Crystal	System	Functional	Remark	Result
amorphous oxide with a metal composition of In:Ga:Zn = 1:1:2	In atom (with a share of the trapped electrons; neighbours O at 2.19, 2.22, 2.23 and 2.42 Å; nearest metal Zn at 2.85 Å; 3.47 Å from the defect) at an O vacancy holding one H (charge -1; as H on metal; the missing O was bonded to 1 In, 1 Ga and 2 Zn; nearest metals Zn at 2.0 Å, Ga at 2.0 Å, In at 2.1 Å, Zn at 2.3 Å and Zn at 3.4 Å)	r²SCAN	such values missed their lab check, which had only other elements; a learned potential made the glass; it may ionize in a larger cell; metals trap two of the electrons, and in HSE06 such forms are almost never as stable as charge +1	quadrupole coupling C_Q of ¹¹⁵In 382 MHz; field-gradient asymmetry η 0.54
AlN(10-10) with coadsorbed NH2 and H, one on each first-layer Al and N atom, respectively	surface N atom (bonded to 3 Al, and to Al of the adsorbate; 1.6 Å below the adsorbate-free surface's top heavy atom) beside the adsorbed product of the step N-H* + N-AlMe2* → (N)2AlMe* + CH4 (earlier: AlMe3 monomer binds at N-H and loses Me as CH4), areal coverage of 1.08 per square nanometer	r²SCAN ΔSCF on r²SCAN+rVV10 geometries	its lab check passed, but had no case like this; the product may have lower forms	core-level N 1s binding energy (from the vacuum level of the adsorbate-free surface, calibrated to one measured line) 400.99 eV; core-level N 1s binding-energy shift (relative to the substrate's own line) 0.12 eV; initial-state part of the N 1s shift (relative to the substrate's own line) 0.15 eV; final-state (screening) part of the N 1s shift (relative to the substrate's own line) -0.03 eV